{"formula": "NiGa2GeO6", "sg": "C2/c", "xc": "r2SCAN+U", "CBM effective mass [m_0]": 0.30}
{"formula": "Na4Ag2AsP", "sg": "Amm2, orthorhombic", "xc": "DFT (r2SCAN)", "CBM effective mass [m_0]": 0.30}
{"formula": "Cd2P2Se6", "sg": "R-3", "xc": "r2SCAN+rVV10", "CBM effective mass [m_0]": 0.22}
{"formula": "KNaTeBr6", "sg": "P312, trigonal", "xc": "r2SCAN+rVV10", "CBM effective mass [m_0]": 1.60}
{"formula": "NaCaFeAmO6", "sg": "F-43m", "xc": "r2SCAN+U", "CBM effective mass [m_0]": 4.00}
{"formula": "C12H10Cl2N2S2", "sg": "Cc, monoclinic", "xc": "r2SCAN+rVV10", "CBM effective mass [m_0]": 13.00}
{"formula": "Cs3K2CuP2", "sg": "R-3m, rhombohedral", "xc": "r2SCAN+rVV10", "CBM effective mass [m_0]": 0.52}
{"formula": "CsCeZnTe3", "sg": "Cmcm, orthorhombic", "xc": "r2SCAN+rVV10", "CBM effective mass [m_0]": 16.00}
{"formula": "Cu2BeSnSe4", "sg": "I-4", "xc": "DFT (r2SCAN)", "CBM effective mass [m_0]": 0.13}
{"formula": "Rb4AuHCl2", "sg": "P2/m, monoclinic", "xc": "r2SCAN+rVV10", "CBM effective mass [m_0]": 0.56}
{"formula": "CsMoHP2O9", "sg": "P2_1/c, monoclinic", "xc": "DFT (r2SCAN)", "CBM effective mass [m_0]": 5.30}
{"formula": "RbNa2B6O10Cl", "sg": "P2_12_12_1, orthorhombic", "xc": "DFT (r2SCAN)", "CBM effective mass [m_0]": 0.56}